At the HSE06-D3//r2SCAN+rVV10 level, N2H4 adsorbed at the bare (-111) face of monoclinic ZrO2 (undissociated, 0.75 molecules/nm²) shows an E_ads (negative for stable adsorption) of -1.86 eV. At the r2SCAN+rVV10//rev-vdW-DF2 level, Al(CH3CH(CH2)CH3)2Br adsorbed on the Al-terminated Al3Ti(110) surface (remark: the same calculation in rev-vdW-DF2 missed its lab check; some starts fell apart, so it may be short-lived) shows an adsorption energy (negative values indicate binding) of -1.53 eV and a formation energy relative to Al(s), HBr(g), CH4(g) and H2(g) of 3.07 eV. At the optB88-vdW//rev-vdW-DF2 level, Mo(CO)6 adsorbed on Si-terminated Mo3Si(110) (remark: the same calculation in rev-vdW-DF2 missed its lab check) shows an adsorption energy (negative values indicate binding) of -0.53 eV and a formation energy relative to Mo(s), CH4(g), H2O(g) and H2(g) of 10.20 eV. According to r2SCAN+rVV10//rev-vdW-DF2, cyclo[C(CHCH3)CHCHCHCH] adsorbed on Al/Ni-terminated NiAl(110) precovered with 2.1 I per nm² (surface cell area 0.94 nm²) (remark: the same calculation in rev-vdW-DF2 missed its lab check on clean surfaces) has an adsorption energy (negative values indicate binding) of -1.72 eV and a shift in adsorption energy vs. the clean surface (positive if weaker) of -0.11 eV. According to RPBE, N2H4/Ir(111), clean surface (undissociated, 0.98 molecules/nm²) (remark: the same calculation in r2SCAN+rVV10 missed its lab check) has an E_ads (negative for stable adsorption) of -0.72 eV. According to HSE06-D3//r2SCAN+rVV10, CO adsorbed on fluorinated rutile TiO2(110) with 5.2 terminal and 5.2 bridging F per nm² (undissociated, 0.87 molecules/nm²) (remark: not checked against measurements; depends on the slab's thickness; the surface is metastable, as it has a lower form) has an E_ads (negative for stable adsorption) of -0.18 eV. According to ωB97M-V//r2SCAN+rVV10, SiH3(NMe2) adsorbed on fluorinated monoclinic HfO2(001), with 7.6 bridging F per nm² (coverage 0.95 per nm², intact) (remark: not checked against measurements; one of several forms of this termination; the surface is metastable, as it has a lower form; at best metastable, as a reacted form is lower in r2SCAN+rVV10) has an E_ads (negative for stable adsorption) of -1.43 eV. At the ωB97M-V//r2SCAN+rVV10 level, (3-aminopropyl)triethoxysilane adsorbed on bare α-MoO3(010) (undissociated, 0.77 molecules/nm²) (remark: not checked against measurements) shows an E_ads (negative for stable adsorption) of -0.73 eV. At the rev-vdW-DF2//r2SCAN+rVV10 level, SiHCl3 adsorbed on amorphous InGaZnO4 with 6.9 OH per nm² (coverage 0.86 per nm², intact) (remark: not checked against measurements; one small patch, and a learned potential made the glass; the surface is metastable, as it has a lower form; at best metastable, as a reacted form is lower in r2SCAN+rVV10; a bond of the surface opens) shows an E_ads (negative for stable adsorption) of -0.98 eV. According to r2SCAN+rVV10, NH2 adsorbed on amorphous SiO2 (OSiMe3: 2.1 nm⁻², OH: 2.1 nm⁻²) (undissociated, 0.69 molecules/nm²) (remark: not checked against measurements; distant slab atoms move, so it may depend on the cell's size; one small patch, and a learned potential made the glass; the surface is metastable, as it has a lower form; at best metastable, as a reacted form is lower in r2SCAN+rVV10) has an E_ads (negative for stable adsorption) of -0.62 eV. At the RPBE-D3//r2SCAN+rVV10 level, HfCl4 adsorbed on the clean Cu2O(111) surface (undissociated, 0.81 molecules/nm²) (remark: not checked against measurements; partly dissociated, with a bond stretched by over 18%; the gap nearly closes, so it's sensitive to the cell and method; a bond of the surface opens) shows an E_ads (negative for stable adsorption) of -3.38 eV. At the optB88-vdW//rev-vdW-DF2 level, SiI3N(CH3)2 adsorbed on Si-terminated ZrSi2(021) (axes c < a < b) (remark: the same calculation in rev-vdW-DF2 missed its lab check; some starts fell apart, so it may be short-lived) shows an adsorption energy (negative values indicate binding) of -1.14 eV and a formation energy w.r.t. CH4(g), NH3(g), SiH4(g), HI(g) and H2(g) of -1.90 eV. At the rev-vdW-DF2//r2SCAN+rVV10 level, SiH3(NEt2) adsorbed on hydroxylated α-Al2O3(0001), with 15.3 bridging OH per nm² (undissociated, 0.73 molecules/nm²) (remark: not checked against measurements) shows an E_ads (negative for stable adsorption) of -0.66 eV. According to r2SCAN+rVV10, AsH3 adsorbed on Si(111), with one H on each top Si atom (coverage 0.87 per nm², intact) (remark: not checked against measurements) has an E_ads (negative for stable adsorption) of -0.13 eV. At the rev-vdW-DF2 level, NO adsorbed on Si-terminated hexagonal MoSi2(10-11) (remark: this method missed its lab check; some starts fell apart, so it may be short-lived) shows an adsorption energy (negative values indicate binding) of -2.49 eV and a ΔEf (vs. NH3(g), H2O(g), H2(g)) of 1.72 eV. According to rev-vdW-DF2, SiH4 on Si-terminated C54 TiSi2(111) with preadsorbed N(CH3)2 (3.7 nm⁻²) (surface cell area 1.36 nm²) (remark: this method missed its lab check on clean surfaces; an adsorbed state may be short-lived; it may split as it lands) has an adsorption energy (negative values indicate binding) of -0.24 eV. At the optB88-vdW//rev-vdW-DF2 level, atomic Cl adsorbed on Al-terminated θ-CuAl2(001) precovered with 2.7 Al per nm² (1.46 nm² cell) (remark: the same calculation in rev-vdW-DF2 missed its lab check on clean surfaces) shows an adsorption energy (negative values indicate binding) of -4.21 eV and a shift in adsorption energy vs. the clean surface (positive if weaker) of -0.27 eV. According to RPBE, NH2 adsorbed on TiN(111) with O occupying all sites of the next N layer (undissociated, 1.08 molecules/nm²) (remark: not checked against measurements; an idealized termination; a bond of the surface opens) has an E_ads (negative for stable adsorption) of -2.74 eV. According to RPBE-D3//r2SCAN+rVV10, hexafluorobutadiene adsorbed on Ge(100)-(2×1), with one H on each dimer atom (undissociated, 0.78 molecules/nm²) (remark: not checked against measurements; at best metastable, as a reacted form is lower in r2SCAN+rVV10) has an E_ads (negative for stable adsorption) of -0.21 eV. At the optB88-vdW//rev-vdW-DF2 level, HCHO adsorbed on Ni/Si-terminated NiSi(010) (axes b < a < c) (remark: the same calculation in rev-vdW-DF2 missed its lab check) shows an adsorption energy (negative values indicate binding) of -2.38 eV and a ΔEf (vs. CH4(g), H2O(g), H2(g)) of -0.12 eV. According to RPBE-D3//r2SCAN+rVV10, NO adsorbed on hydroxylated hexagonal La2O3(0001), with 10.0 OH per nm² (coverage 0.83 per nm², intact) (remark: not checked against measurements; one of several forms of this termination; the surface is metastable, as it has a lower form) has an E_ads (negative for stable adsorption) of -0.29 eV. At the r2SCAN+rVV10 level, RuCp2 adsorbed on 4H-SiC(0001), with one OH on each top Si atom (coverage 1.02 per nm², intact) (remark: not checked against measurements; an idealized termination) shows an E_ads (negative for stable adsorption) of -0.55 eV. According to rev-vdW-DF2, Al2Me6 adsorbed on bare Cu(111) (undissociated, 1.14 molecules/nm²) (remark: the same calculation in r2SCAN+rVV10 missed its lab check) has an E_ads (negative for stable adsorption) of -0.58 eV. According to r2SCAN+rVV10//rev-vdW-DF2, Rh(acac)(cod) adsorbed on Rh(111) precovered with 1.3 acac per nm² (1.57 nm² cell, acac: acetylacetonate, cod: 1,5-cyclooctadiene) (remark: the same calculation in rev-vdW-DF2 missed its lab check on clean surfaces; the slab's lower magnetic state isn't used) has an adsorption energy (negative values indicate binding) of -3.05 eV and a shift in adsorption energy vs. the clean surface (positive if weaker) of 0.33 eV. At the optB88-vdW//rev-vdW-DF2 level, Ru(EtCp)2 adsorbed on Ru(0001) precovered with 1.3 (EtCp) per nm² (surface cell area 1.59 nm²) (remark: the same calculation in rev-vdW-DF2 missed its lab check on clean surfaces) shows an adsorption energy (negative values indicate binding) of -1.27 eV and a shift in adsorption energy vs. the clean surface (positive if weaker) of 0.19 eV. According to vdW-DF2, BuSH adsorbed on Co(0001), with a full layer of H in fcc hollows (coverage 1.19 per nm², intact) (remark: not checked against measurements) has an E_ads (negative for stable adsorption) of -0.51 eV. According to r2SCAN+rVV10//rev-vdW-DF2, CH3NCH2 adsorbed on Si-terminated NbSi2(10-12) (remark: the same calculation in rev-vdW-DF2 missed its lab check) has an adsorption energy (negative values indicate binding) of -1.97 eV and a ΔEf (vs. CH4(g), NH3(g), H2(g)) of 1.52 eV. According to optB88-vdW//rev-vdW-DF2, TaBr5 on the Al-terminated (110) surface of Al3Ta (remark: the same calculation in rev-vdW-DF2 missed its lab check) has an adsorption energy (negative values indicate binding) of -2.37 eV and an energy of formation from Ta(s), HBr(g) and H2(g) of -6.65 eV. According to RPBE-D3//r2SCAN+rVV10, MoO2Cl2 adsorbed on fluorinated rutile SnO2(110), with 4.7 terminal F and 4.7 bridging F per nm² (coverage 0.78 per nm², intact) (remark: not checked against measurements; depends on the slab's thickness; at best metastable, as a reacted form is lower in r2SCAN+rVV10) has an E_ads (negative for stable adsorption) of -0.08 eV. According to RPBE, NH3 on the clean (001) surface of tetragonal β-Mo2N-type W2N (undissociated, 0.68 molecules/nm²) (remark: the same calculation in r2SCAN+rVV10 missed its lab check; the surface is metastable, as it has a lower form) has an E_ads (negative for stable adsorption) of -0.96 eV. At the rev-vdW-DF2//r2SCAN+rVV10 level, the MoOCl4 adsorption complex on Si0.5Ge0.5(100)-(2x1) at an hydrogen coverage of one atom per dimer atom (undissociated, 0.82 molecules/nm²) (remark: not checked against measurements; the gap nearly closes, so it's sensitive to the cell and method; one random arrangement of the alloy) shows an E_ads (negative for stable adsorption) of -0.85 eV. According to ωB97M-V//r2SCAN+rVV10, CF2 adsorbed on a free monolayer of MoS2, with one top S in 16 missing (coverage 0.72 per nm², intact) (remark: not checked against measurements) has an E_ads (negative for stable adsorption) of -1.93 eV.